DFT-HSE06 run on TaW₄S₉Te in R3m finished: DOS within ~0.4 eV of EF = 0.132 states/eV per atom